compound & symmetry & case & method & remark & result \\
\hline
silicon & - & Pt–Li complex (Pt_Si–Li_i), minimum-energy configuration at every charge state & DD-r2SCAN & the spin is unsure & (0/-1) thermodynamic transition level above the valence band edge 0.87 eV; ∂(ε(0/-1) − E_VBM)/∂P 3 meV/GPa; shift per unit pressure of the (0/-1) trap depth measured from the conduction band edge, EC − ET -20 meV/GPa \\
CH3C(CH3)NC(CH3)NCH(CH2)CH2/NiAl(100) (Al-terminated) & - & - & rev-vdW-DF2 & this method missed its lab check & formation energy relative to CH4(g), NH3(g) and H2(g) 4.25 eV \\
ferroelectric lithium tantalate & - & Pd in an interstitial position, Δμi = 0 for all elements, relative to the elemental phases & DFT-HSE06 & a lower state may be missing; the guest may have taken a host atom's site; a hybrid suits this metal reservoir poorly; not checked against measurements & formation energy (charge 0, Fermi level at VBM) 3.93 eV \\
a-In–Ga–Zn–O with cation ratio In:Ga:Zn = 1:4:1 & - & 13 O atoms (those within 4 Å of the defect) at an O vacancy (charge +2; the missing O was bonded to 1 In, 2 Ga and 1 Zn; nearest metals In at 2.4 Å, Ga at 2.5 Å, Zn at 2.7 Å, Ga at 2.8 Å and Zn at 3.2 Å) & DFT-r2SCAN & not checked against measurements; a learned potential made the glass; includes a lasting rearrangement of the glass; without the cell's charged background, about 0.2 eV higher per unit of positive charge & average O 1s XPS binding-energy shift (initial-state approximation, referenced to the same atoms without the defect) -0.04 eV \\
thermal ALD of TiAl on Al-terminated γ-TiAl(110) from Ti(N(CH3)2)2Cl2, then Al(CH3)3 & - & doses: 10 Pa for 2 s then 100 Pa for 10 s, with 5 s purges & a mean-field microkinetic model on r2SCAN+rVV10//rev-vdW-DF2 (worse than guessing on published processes) & this model missed its lab check; growth from the precursor alone may be false; the model has no sink for the precursor's carbon, so any that stays limits growth; saturation is unsure, as dense layers rebuild the surface; the slab's lower magnetic state isn't used; the cycles deposit an excess of the co-reactant's metal, with solid AlN favoured; the co-reactant alone keeps depositing its own metal & net Al atom uptake per ALD cycle at 400 °C 6.6 atoms/nm² \\
HfO2/SiO2 bilayer on (001)-oriented Si0.75Ge0.25 epitaxially strained to the Si lattice & - & O atom (bonded to 1 Si at 1.62 Å and 1 Sb at 2.02 Å with an angle of 151°; bonded to the added Sb; at the Si0.75Ge0.25/SiO2 interface at the channel's upper face) at a Si dangling bond (backed by one Ge, one O and one Si) with Sb in place of the Si (charge 0; 0.3 Å into the Si0.75Ge0.25 from the Si0.75Ge0.25/SiO2 interface at the channel's upper face) in a stack & r2SCAN ΔSCF on HSE06 geometries & atoms' shifts narrowly missed their lab check; one small model of the interface; the alloy is an ordered stand-in & O 1s BE shift vs. the mean BE inside defect-free a-SiO2 on the channel's top surface -1.93 eV \\
reaction N2H4* → 2 NH2* on Ru(10-15) precovered with 1.8 PhEt per nm² & - & 1.69 nm² cell, PhEt: ethylbenzene & rev-vdW-DF2 & this method missed its lab check on clean surfaces' barriers & reaction barrier measured from the adsorbed reactant 0.35 eV; activation energy of the reverse reaction from the separately adsorbed products 2.95 eV \\
clean InN(000-1) surface with indium adatoms in a (2×2) arrangement & - & reaction Ga(C2H5)3(g) → Ga(C2H5)2* + C2H5* (dissociative adsorption; Ga(C2H5)2 goes to the N rest atom and C2H5 to the In adatom) at an adatom and the nearest rest atom (bare In and bare N), lateral cell area of 1.30 nm² & RPBE//r2SCAN+rVV10 & r2SCAN+rVV10 missed its lab check on barriers; a barrierless path may exist; a lower path may exist & energy barrier measured from the adsorbed state 0.05 eV; transition state energy with respect to the isolated reactants -0.52 eV; backward reaction barrier 1.31 eV \\
aluminum nitride & - & native Al interstitial, charge +3, Cs symmetry, local vibrational mode: the highest of 2, mostly of atoms other than the defect's Al & PBEsol at r2SCAN's lattice & may lie within the host's longitudinal optical band & mode frequency (harmonic) 905 cm^-1 \\
anatase titanium dioxide & I41/amd, no. 141 & Cr-on-Ti substitution, charge 0, spin 1, about C2v symmetry, nucleus: O with 1 Cr at 1.89 Å and 2 Ti at 1.95 to 1.99 Å, 1.89 Å from the atom with the most spin, mean of 2 alike & DFT-HSE06 & - & p contribution to the site's PAW-sphere spin magnetisation -0.016 electrons \\
β-silicon nitride & - & Sr-on-Si substitution, -2 charge state, Sr relaxes to an interstitial-like position next to the vacated site & DFT-HSE06 & its small supercell probably lowers the symmetry & interatomic distance between Sr and the 5th nearest of the nitrogen atoms neighboring it or its starting position 4.06 Å; Sr–N stretching force constant for the 5th nearest N among the neighbors of Sr and of its initial site -0.4 eV/Å² \\
a-In–Ga–Zn–O with cation ratio In:Ga:Zn = 1:2:1 & - & In atom (bonded to 6 O; 3.93 Å from the defect) at interstitial H (charge -1; as a hydroxyl; nearest metals Ga at 2.5 Å, Ga at 2.5 Å, Ga at 2.8 Å, In at 2.8 Å and In at 3.0 Å) & HSE06 on r2SCAN geometries & such values missed their lab check, which had only other elements; a learned potential made the glass; it may ionize in a larger cell; metals trap two of the electrons, and in HSE06 such forms are almost never as stable as charge +1; includes a lasting rearrangement of the glass & ¹¹⁵In quadrupolar coupling constant C_Q -207 MHz \\
fluorine-terminated m-ZrO2(-111) with a F surface density of 18.0 nm⁻² & - & reaction Zr* + 4 F* + 2 Htfac(g) → Zr vacancy + ZrF2(tfac)2(g) + 2 HF(g) (tfac = trifluoroacetylacetonate) at a top Zr atom (originally bonded to 6 F; already out on the surface, 6.4 Å from its lattice site), after surface restructuring, in a cell of 1.33 nm² & RPBE//r2SCAN+rVV10 & r2SCAN+rVV10 missed its lab check on which materials etch; the surface has many rebuilt forms, and lower ones may exist; the surface is metastable, as it has a lower form & energy of the overall reaction per atom removed 1.34 eV \\
molybdenite (molybdenum disulfide) & P63/mmc, no. 194 & Ti-on-Mo substitution, μ_tot(q = 0) = 0 μB, μ_tot(q = -1) = 1 μB & DFT-r2SCAN & such values missed their lab check & emission bandwidth at 0 K for electron capture by a center of charge 0 0.03 eV; full width at half maximum of the emission band at 0 K for hole capture at charge -1 0.03 eV \\
Co (isolated adatom) on ZrO2 (monoclinic, bare (-111) face) & - & unreacted with the surface & r2SCAN+rVV10 & this method missed its lab check; rests on an intact structure that is metastable against reacting with the surface & E_bind vs. free atom (> 0 if bound) 2.06 eV \\
gas-phase formation of SiH4 and CH4 from SiH3CH3 and H2 by protonolysis & - & - & transition-state theory with Eckart tunneling on ωB97M-V//ωB97X-D3(BJ) & this method missed its lab check on rates & log10(k∞/cm³ molecule⁻¹ s⁻¹) at 100 °C -53.5; log10(k∞/cm³ molecule⁻¹ s⁻¹) at 200 °C -45.1; log10(k∞/cm³ molecule⁻¹ s⁻¹) at 300 °C -39.4; log10(k∞/cm³ molecule⁻¹ s⁻¹) at 400 °C -35.3 \\
second transition state in the aqueous cleavage of the Si-Si bond of SiF2-Si on an edge of a ten-atom cage cut from silicon and capped with H, as on a (100) face (a cluster model of silicon) by NH2O⁻ & - & 3 further explicit waters, etchant at 1 mol/L, associative path; at this point: Si-O forms & B3LYP-D4/C-PCM & - & Si–Si distance to the leaving group 2.418 Å; imaginary frequency (absolute value) 107 cm^-1; d(Si–O) of the forming bond 2.399 Å; angle of the bond being formed to the leaving-group bond 84 deg \\
gallium nitride & - & Sn–H complex (Sn_Ga–H_i), total magnetization (μB): 1 for q = +1, 0 for q = 0, metastable minimum for q = 0 & r2SCAN + one-dimensional multiphonon theory with HSE06 coupling & one charge is never the lowest (negative U); such values missed their lab check badly, and real capture can be far faster & direct nonradiative multiphonon hole capture cross section at T = 300 K, initial charge state 0 8.7e-18 cm² \\
wurtzite ZnO with Al on 8.33% of the cation sites and compensating vacancies on 4.17% of the cation sites & - & stress-free, one quasi-random Zn42Al4O48 cell, uniform polarization reversal through the layered hexagonal structure & DFT-r2SCAN & - & Ps = ΔP/2 along the c axis 84.6 μC/cm² \\
monoclinic hafnium oxide & P21/c, no. 14 & Al–S complex (Al_Hf–S_O), charge +3, at a 3-fold site of O, C1 symmetry, local vibrational mode: the highest of 2, mainly a stretch of O-S & DFT-r2SCAN & its lab check passed, but had no case like this & mode frequency (harmonic) 939 cm^-1; ω_harm (³²S → ³⁴S at the defect S atom) 931 cm^-1; harmonic LVM frequency with one ¹⁶O located 1.56 Å from the defect S replaced by ¹⁸O 903 cm^-1 \\
niobium nitride & P-6m2, no. 187 & vacancy-assisted Pt migration, substitutional on the Nb site, paired with V_Nb & DFT-r2SCAN & not checked against measurements; activation energies built on it missed their lab check & activation energy for migration within the (001) plane 3.12 eV; upper bound on the barrier to 3D long-range migration, Em 3.78 eV; energy of the highest solute–vacancy exchange transition state above the lowest-energy solute–vacancy pair 2.79 eV \\
a-In-Ga-O (cation ratio In:Ga = 3:1) & - & O atom (bonded to 4 In; 2.68 Å from the defect) at interstitial H (charge -1; as H on metal; nearest metals In at 1.8 Å, In at 1.9 Å, In at 3.0 Å, In at 3.1 Å and In at 3.1 Å) & DFT-r2SCAN & not checked against measurements; a learned potential made the glass; usually not the lowest form at this charge; without the cell's charged background, about 0.2 eV higher per unit of positive charge; with the core hole its sign may differ & initial-state ΔBE(O 1s) vs. the O mean in the defect-free film 0.28 eV; ΔEB(O 1s, initial state) with respect to the same site in the defect-free cell -0.17 eV \\
pristine Re(0001) & - & ordered monolayer of the thiol C8H18S (R-SH → RS* + ½ H2, R = octyl), surface density 4.36 molecules per nm², 2 in each cell & rev-vdW-DF2 & this kind of calculation missed its lab check & monolayer thickness d between the uppermost atoms of the uncoated substrate and of the molecules, neglecting H 9.8 Å \\
R3m InGaZnO4 with 25% of the Ga atoms replaced by Sb (3.1×10²¹ cm⁻³) & - & non-SOC calculation, crystal with distinct Ga and Zn layers, ordered array of charge-neutral dopants, local symmetry Cs, undoped lattice constants from r2SCAN & DFT-r2SCAN & not checked against measurements; other states lie between the host-like edges & calculated doping-induced band gap change between the host-like band edges 0.961 eV \\
short-circuited WN/wz-Zn0.67Mg0.33O/WN heterostructure (N-terminated electrodes, all layers (0001)-oriented) & - & 8-cation-layer monodomain film, minority cations ordered in zigzag chains, sharp interfaces, NiAs-structure WN electrodes strained to the film lattice & PBEsol with a finer k-mesh on r2SCAN+rVV10 geometries & the same calculation in r2SCAN+rVV10 missed its lab check; an electrode reconstructed; carriers spilled into the film in r2SCAN+rVV10, so barriers and fields reflect a pinned band edge, not the interface; includes any change in the interface's bonding & n-type SBH difference between polarization states (away from minus toward the electrode) 0.59 eV \\
single Si atom on freestanding graphene with one O-substituted nanopore (six-carbon ring removed, all 6 rim C atoms replaced) & - & - & transition-state theory on rev-vdW-DF2 on r2SCAN+rVV10 geometries & not checked against measurements; bonds of the sheet break open; assumes that the spin changes freely; rough, by a factor of ten or more; no tunnelling & log₁₀(k/s⁻¹) for through-sheet barrier crossing from the landing site at 25 °C -33.8; log₁₀(k/s⁻¹) for through-sheet barrier crossing from the landing site at 400 °C -7.7 \\
second transition state in the aqueous oxidation of the Ge-Si bond of Ge(OH)-Si at a corner of a ten-atom cage cut from silicon and capped with H, as on a (111) face, with Si elsewhere (a cluster model of SiGe) by H2O2 & - & 3 further explicit waters, etchant at 1 mol/L, multistep oxidation; at this point: Ge-Si breaks & ωB97M-V/SMD//B3LYP-D4 & - & WBI(Ge–Si_leaving) 0.29; IAO partial charge of the central Ge 0.03 e; IAO atomic charge on the departing Si atom 0.72 e \\
O vacancy with added H and OH near the interface of HfO2/SiO2 on Si(001) & - & 0.1 Å from the upper (001) face of Si, interface 1, into amorphous SiO2 & DFT-r2SCAN & one site in one model; shallow levels aren't counted; a lower structure may be missing & most stable charge state over the full Si bandgap 0.00 e \\
amorphous phase of InGaZnO4 (3 K/ps quench) & - & Ga atom (with a share of the trapped electrons; neighbours O at 1.93, 2.03, 2.03 and 2.07 Å; nearest metal Ga at 2.60 Å; 1.21 Å from the defect) at an O vacancy with one H 3.7 Å away (charge -1; as H on metal; the missing O was bonded to 1 In, 1 Ga and 2 Zn; the metals nearest to the vacant site are Ga at 1.2 Å, Ga at 1.7 Å, Ga at 2.8 Å, Zn at 3.0 Å and In at 3.3 Å) & HSE06 ΔSCF on r2SCAN geometries & not checked against measurements; a learned potential made the glass; it may ionize in a larger cell; metals trap two of the electrons, and in HSE06 such forms are almost never as stable as charge +1; without the cell's charged background, about 0.2 eV higher per unit of positive charge & Ga 2p binding energy relative to the average for gallium in the defect-free film -0.49 eV \\
a-Ga-Zn-O (cation ratio Ga:Zn = 1:5) & - & O atom (bonded to 2 Ga and 1 Zn at 1.84 to 2.08 Å), defect-free, melt-quenched sample 4 & LAK on r2SCAN geometries & such values missed their lab check; a learned potential made the glass & oxygen-17 quadrupolar coupling C_Q -3.31 MHz \\
clean Si0.25Ge0.75(001)-(2×1) surface & - & band of the antisymmetric P-H stretch of PH2 bonded to Si (one mode per cell) at the reacting site after the step PH3(g) → PH2* + H* (at the two atoms of one dimer (bare Si and bare Si)), A_cell = 2.5 nm² & DFT-PBEsol & the product may have lower forms & harmonic normal-mode frequency 2283 cm^-1 \\
bare α-Al2O3(1-102) & - & ordered monolayer of the alcohol C4H10O (R-OH → RO* + H*, R = butyl, H* on a surface anion), 4.11 molecules per nm², 1 per cell & r2SCAN+rVV10 on rev-vdW-DF2 geometries & this kind of calculation missed its lab check; such changes were mostly too negative & vacuum level shift ΔE_vac on coating, excluding band bending -0.41 eV \\